Simulation summary

r2SCAN run on Sc2PbS (space group R3m) finished: bulk modulus = 81 GPa